DFT results

| formula | symmetry | functional | G-modulus [GPa] | Young's modulus [GPa] |
|---|---|---|---|---|
| Be3SiPS2Cl3 | I212121 | r²SCAN+rVV10 | 35 | 84 |
| KSc2B2O2 | R-3m | r²SCAN+rVV10 | 104 | 249 |
| Mn8Co13Sb8 | F-43m | r²SCAN | 82 | 207 |
| Hf6W3Mo2Re6Zn | C2 | r²SCAN | 86 | 230 |
| lead chromium osmium oxide (Pb8Cr7OsO32) | P1 | r²SCAN | 21 | 56 |
| Rb2BeSiTe2Se2 | Cc | r²SCAN+rVV10 | 11 | 29 |
| Cs8PdI6 | I4/mmm | r²SCAN+rVV10 | 7 | 18 |
| technetium silicide (TcSi2) | I4/mmm | r²SCAN | 125 | 316 |
| Ca-Ir-Al compound Ca2Ir2Al | C2/c | r²SCAN | 38 | 100 |
| potassium nickel vanadium oxide (KNiVO4) | R-3 | r²SCAN+U | 28 | 74 |
| Y-Pt-Au compound YPt4Au4 | I4/mmm | r²SCAN | 45 | 123 |
| Sb3AsTe2 | P-3m1 | r²SCAN+rVV10 | 24 | 58 |
| Y-Pd-Ga compound YPdGa | Pnma | r²SCAN | 27 | 74 |
| Ca-Cu-Bi compound CaCuBi | P63/mmc | r²SCAN+rVV10 | 34 | 84 |
| Rb2SrSb4O12 | R-3 | r²SCAN+rVV10 | 43 | 112 |
| lanthanum yttrium manganese oxide (LaY8Mn7O24) | P-1 | r²SCAN+U | 57 | 152 |
| barium cadmium sulfide (BaCdS2) | Pnma | r²SCAN+rVV10 | 23 | 60 |
| Ti2MoTe2S4 | P21/m | r²SCAN+rVV10 | 26 | 65 |
| thallium iridium oxide (Tl2Ir2O7) | P3121 | r²SCAN | 76 | 197 |
| MgGa2GeN4 | Pmn21 | r²SCAN | 102 | 257 |
| neodymium actinium oxide (Nd3Ac5O12) | P3m1 | r²SCAN | 37 | 101 |
| RbAgZrTeS2 | P21/m | r²SCAN | 19 | 49 |
| gallium aluminum antimonide (GaAl2Sb3) | Cc | r²SCAN+rVV10 | 33 | 83 |
| Be2Al3As3Te2 | R3m | r²SCAN | 43 | 107 |